{"compound": "*CH₃C + *O → *CH₂C + *OH on Rh(100)", "method": "RPBE//rev-vdW-DF2", "activation energy relative to the separately adsorbed reactants [eV]": 1.40}
{"compound": "Ge-substituted AlSb (F-43m, 1.56% Ge occupancy on the Al site, 2.7×10²⁰ cm⁻³)", "system": "periodic array of neutral dopants, at the undoped r2SCAN+rVV10 lattice, no spin-orbit coupling", "method": "r2SCAN", "remark": "not checked against measurements", "v_doped/v_undoped (conduction band velocity, supercell folding corrected, at the filling level for one electron per dopant)": 0.99, "spectral weight of the unfolded conduction band at the level corresponding to one electron per dopant [%]": 92, "site-projected CB weight on Ge (at the filling level for 1 electron/dopant) [%]": 1.9, "conduction-band character from the original atom on the dopant site before substitution, at the one-electron-per-dopant Fermi level [%]": 0.7}
{"compound": "Si₄O₅N₂-covered Si(001)", "system": "Si atom (bonded to 1 H at 1.50 Å and 3 Si at 2.36 to 2.43 Å; bonded to the added H; 0.8 Å into the Si from the interface) at an O vacancy with added H (charge +1; 0.1 Å into the Si from the interface) in a stack", "method": "PBEsol ΔSCF on HSE06 geometries", "remark": "atoms' shifts narrowly missed their lab check; one small model of the interface; the frozen core made Si's shifts 12% too large in test molecules", "ΔE_B(Si 2p) referenced to the mean E_B inside the Si without the defect [eV]": 0.61, "initial-state contribution to the Si 2p core-level shift relative to the mean line position inside the defect-free Si [eV]": 0.40, "final-state component of the Si 2p CLS (vs. defect-free Si interior average) [eV]": 0.21}
{"compound": "ZnSnO₃ glass", "system": "one H2 molecule, at one cell's bottleneck, centred 1.52 Å from the nearest atom of the undisturbed glass, closest contact H to O 1.85 Å", "method": "r²SCAN+rVV10", "remark": "a learned potential made the glass; bonds of the glass change; for the intact gas, which may also react with the glass; one of the path's saddles is unconfirmed, so the barrier may be too low; a lower path may be missing", "hop distance over the barrier [Å]": 1.1, "max. net displacement of a matrix atom in the diffusion jump [Å]": 1.3, "E_m of that single hop from its higher-energy site (coarser settings) [eV]": 0.04, "ΔE‡ for that one hop from the deeper to the shallower site (coarser settings) [eV]": 0.28}
{"compound": "cubic BP (boron monophosphide)", "space_group": "F4̄3m, cubic", "system": "in shear on (111) along [-1-12], other stresses relaxed", "method": "r2SCAN", "length of the most stretched B–P bond at 17.5% shear strain [Å]": 2.011, "length of the most stretched B–P bond at 21% shear strain [Å]": 2.037, "length of the most stretched B–P bond at 24.5% shear strain [Å]": 2.072, "length of the most stretched B–P bond at 26.2% shear strain [Å]": 2.101, "length of the most stretched B–P bond at 28% shear strain [Å]": 2.133, "length of the most stretched B–P bond at 31.5% shear strain [Å]": 2.280}
{"compound": "clean Si0.5Ge0.5(001)-2×1", "system": "band of the Si-H stretch of SiH2 bonded to C and Si (2 modes per cell) at the reacting site after the step SiH3CH3(g) → SiH2CH3* + H* (at the two atoms of one dimer (bare Si and bare Si)), 2.5 nm² cell", "method": "PBEsol", "remark": "the product may have lower forms", "mean length of the bonds involved in the stretch [Å]": 1.503}
{"compound": "amorphous Al₂O₃ film on amorphous InGaZnO₄", "system": "O atom (bonded to 1 Al at 1.77 Å, 1 Ga at 1.94 Å and 1 In at 2.19 Å; 2.3 Å from the defect's centre; 0.2 Å into the amorphous InGaZnO4 from the interface) at an O vacancy (charge 0; 0.2 Å into the amorphous InGaZnO4 from the interface) in a stack", "method": "r²SCAN ΔSCF on HSE06 geometries", "remark": "atoms' shifts narrowly missed their lab check; one small model of the interface", "ΔBE(O 1s) vs. the interior mean of defect-free amorphous InGaZnO₄ [eV]": -0.11}
{"compound": "surface reaction Si₃H₈* → SiH₃SiHSiH₃* + H* over MnP-structured RhSi(011), Si-terminated, axes b < a < c, with a preadsorbed F density of 10.1 per nm²", "system": "1.58 nm² cell", "method": "RPBE//rev-vdW-DF2", "remark": "the surface itself rearranges; the layer rearranges into a lower form than its reference; the layer has a lower arrangement that the search missed; counts from the reactant's rearranged layer; the top may be too high, as its layer is in a higher form than the reactant's; may include a further rebuilding of the surface; DFT didn't follow the whole path; the reactant is unbound in this method, so this means little", "E_TS − E_IS, with the adsorbed reactant as initial state [eV]": 0.37}
{"compound": "exchange reaction SiH₂Br₂(g) + AlH₃(g) → SiH₃Br(g) + AlH₂Br(g)", "method": "ωB97M-V//ωB97X-D3(BJ)", "remark": "not checked against measurements", "heat of reaction ΔH at 298 K [kJ mol⁻¹]": -74.2, "reaction Gibbs free energy (T = 100 °C, p = 1 bar) [kJ mol⁻¹]": -78.0, "reaction Gibbs free energy (T = 200 °C, p = 1 bar) [kJ mol⁻¹]": -79.1, "reaction Gibbs free energy (T = 300 °C, p = 1 bar) [kJ mol⁻¹]": -80.2, "reaction Gibbs free energy (T = 400 °C, p = 1 bar) [kJ mol⁻¹]": -81.2}
{"compound": "bare Ir(111) surface", "system": "reaction Cu(acac)2 → Cu(acac)* + acac* (dissociative adsorption), 1.02 nm² cell", "method": "r²SCAN+rVV10", "remark": "this method missed its lab check on barriers; a higher saddle may lie on the way; a lower path may exist; crowded by its periodic images; the saddle covers only a later part of the step; the saddle covers only part of the step", "barrier for the reverse reaction [eV]": 0.20}
{"compound": "a single Au adatom at a close-packed step of Nb(110)", "method": "RPBE", "remark": "the same calculation in r2SCAN+rVV10 missed its lab check on metal adatoms; the slab's magnetism may be an artefact", "adsorption energy at the step foot, relative to the free atom (negative = bound) [eV]": -3.699}
{"compound": "O vacancy holding one H in amorphous In-Ge oxide (In:Ge = 5:1)", "system": "charge -1, with H bonded to In at 1.81 Å, In at 2.10 Å, In at 2.43 Å, and 2.60 Å from the nearest O", "method": "r2SCAN", "remark": "a learned potential made the glass; this method's wavenumbers just missed their lab check", "highest harmonic vibrational frequency of H [cm-1]": 1524, "H Bader charge [e]": -0.48}
{"compound": "monoclinic zirconium(IV) oxide", "system": "Cl_O-N_O associate, charge +3, spin 1/2, on the O site with 3 Zr at a mean 2.09 Å and the O site with 3 Zr at a mean 2.09 Å, about C1 symmetry, nucleus: Zr with 6 O at 2.07 to 2.34 Å and 1 N at 2.26 Å, 2.26 Å from the atom with the most spin", "method": "DD-PBE0 on HSE06 geometries", "C_Q(⁹¹Zr) [MHz]": 30.1, "atomic spin population (Voronoi partitioning) [electrons]": -0.004}
{"compound": "diamond cubic Si", "space_group": "Fd-3m", "system": "Bi on Si's site next to Zn on Si's site, charge 0, spin 1/2, about Cs symmetry, nucleus: Bi with 3 Si at 2.61 to 2.63 Å and 1 Zn at 2.66 Å, part of the defect, 3.82 Å from the atom with the most spin", "method": "HSE06", "remark": "probably depends on the cell's size; rough, as it's sensitive to the k-mesh; the isotropic part lacks core polarization", "Fermi contact hyperfine coupling of ²⁰⁹Bi [MHz]": -78.3, "anisotropic ²⁰⁹Bi hyperfine constant b (A∥ = a + 2b) [MHz]": 9.07}
{"compound": "hexagonal La2O3", "space_group": "P-3m1", "system": "Co on La's site, net spin 6 μB at charge +2 and 5 μB at charge +1", "method": "HISS", "remark": "the same atoms are lower as another defect; the spin is unsure; a lower electronic state was found; such values missed their lab check", "free-to-bound emission linewidth at 0 K (electron capture in charge state +2) [eV]": 0.48}
{"compound": "amorphous indium zinc oxide with an atomic In:Zn ratio of 2:1", "system": "In atom (bonded to 5 O; to 6 O without the defect; 2.46 Å from the defect) at an O vacancy holding one H (charge -1; as H on metal; the missing O was bonded to 4 In; nearest metals In at 2.0 Å, In at 2.2 Å, In at 2.3 Å, In at 2.6 Å and Zn at 3.5 Å)", "method": "r2SCAN", "remark": "not checked against measurements; a learned potential made the glass; it may ionize in a larger cell; metals trap two of the electrons, and in HSE06 such forms are almost never as stable as charge +1; without the cell's charged background, about 0.2 eV higher per unit of positive charge; with the core hole its sign may differ", "ΔE_B(In 1s, initial state) with respect to the pristine-film In average [eV]": 0.10, "initial-state In 1s core-level binding energy shift relative to the same atom in the defect-free structure [eV]": 0.08}